CoF2(110) facet, reaction Co(acac)* + F* + Hacac(g) → Co(acac)2* + HF(g) at a top Co atom (originally bonded to 5 F), 1.25 nm² cell by rev-vdW-DF2//r2SCAN+rVV10 (remark: not checked against measurements; crowded by its periodic images; its electronic state is in doubt) -> reaction energy ΔE for taking up the ligand 0.55 eV
surface-fluorinated monoclinic HfO2(-111) (F coverage: 18.3 atoms/nm²), reaction Hf(NMe2)* + F* + HNMe2(g) → Hf(NMe2)2* + HF(g) at a top Hf atom (originally bonded to 6 F; already out on the surface, 6.3 Å from its lattice site), in a rebuilt form of the surface, 1.31 nm² cell by ωB97M-V//r2SCAN+rVV10 (remark: not checked against measurements; includes a rearrangement of the surface; the surface has many rebuilt forms, and lower ones may exist; the surface is metastable, as it has a lower form) -> reaction energy ΔE for taking up the ligand 1.00 eV
GaF3(01-12) at its sixfold site, reaction Ga(acac)* + F* + Hacac(g) → Ga(acac)2* + HF(g) at a top Ga atom (originally bonded to 6 F), 2.01 nm² cell by ωB97M-V//r2SCAN+rVV10 (remark: not checked against measurements; a state may be metastable) -> reaction energy ΔE for taking up the ligand -0.57 eV
HfF4(100) facet, reaction Hf(OiPr)* + F* + iPrOH(g) → Hf(OiPr)2* + HF(g) at a top Hf atom (originally bonded to 6 F), 1.52 nm² cell by rev-vdW-DF2//r2SCAN+rVV10 (remark: not checked against measurements; a state may be metastable) -> reaction energy ΔE for taking up the ligand 0.13 eV